| crystal | space group | case | theory | remark | result |
|---|---|---|---|---|---|
| orthorhombic CaLa3NiPd11 | Fmm2 | - | r²SCAN | - | bulk modulus K 116 GPa |
| orthorhombic ScSi3 | Pmma | - | r²SCAN | - | volumetric mass density 2.81 g cm⁻³; E_compound − E_competing phases 24 meV atom⁻¹; cohesive energy 4.92 eV atom⁻¹; DOS at the Fermi level 0.27 per eV per atom |
| orthorhombic nickel dioxide | Pnnm | - | r²SCAN | - | volumetric mass density 5.89 g cm⁻³; cohesive energy 4.23 eV atom⁻¹; DOS at the Fermi level 0.212 per eV per atom |
| monoclinic HfTi2O6 | C2/m | (10-1) face | r²SCAN | - | surface energy 0.92 J/m^2 |
| cubic Ag3CuTeS | I213 | - | HSE06+D3 | - | calculated VBM–CBM gap 1.03 eV |
| orthorhombic GeMoSe5 | Immm | - | r²SCAN+rVV10 | - | calculated VBM–CBM gap 0.67 eV |
| tetragonal In5Ge3 | I4/mmm | - | r²SCAN | - | ΔEf 0.14 eV atom⁻¹ |
| hexagonal MoRe3C2 | P-6m2 | (10-11) face | r²SCAN | - | surface energy 3.63 J/m^2 |
| Hf3Mn2RuO | F-43m | - | r²SCAN | - | modulus of rigidity 103 GPa; modulus of elasticity in tension 252 GPa |
| tetragonal Tl4SnTe3 | I4/mcm | - | r²SCAN+rVV10 | - | modulus of rigidity 18 GPa; modulus of elasticity in tension 46 GPa |
| Zn2Co3IrS8 | P-43m | (210) surface, no spin | r²SCAN | may be polar | surface energy 1.17 J/m^2 |
| In3GaBi4 | P-43m | - | r²SCAN+rVV10 | - | magnetic moment per atom 0.00 μ_B/atom |
| orthorhombic TiGeO2 | Pmmn | - | r²SCAN+U | the magnetic order is undecided | largest atom-resolved magnetic moment 0.67 Bohr magnetons; magnetisation μ0M 0.00 T; unsigned degree of spin polarisation at EF 0.00 %; ferromagnetic stabilization energy relative to the lowest competing magnetic order -4 meV per magnetic atom |
| Mn4Rh3Pt | P4/mmm | - | r²SCAN | - | volumetric mass density 10.79 g cm⁻³; E_compound − E_competing phases 15 meV atom⁻¹; cohesive energy 4.87 eV atom⁻¹; DOS at the Fermi level 1.03 per eV per atom |
| BaRu2O5 | P-6m2 | - | r²SCAN | - | volumetric mass density 6.84 g cm⁻³; E_compound − E_competing phases 34 meV atom⁻¹; cohesive energy 5.30 eV atom⁻¹; DOS at the Fermi level 0.20 per eV per atom |
| tetragonal TaMoCrC | P4/nmm | - | r²SCAN | - | atomic volume 13.0 Å^3/atom |